Simulation summary

DFT-r2SCAN gives a C-site vacancy neighboring B incorporated on the Si sublattice in 4H-SiC (lowest-energy configuration for each charge state) (remark: not checked against measurements) an E(-1/0) - E_VBM of 2.29 eV, a pressure coefficient of the (0/-1) transition level relative to the valence band maximum of -1 meV/GPa and a d[EC − ε(0/-1)]/dP of 3 meV/GPa.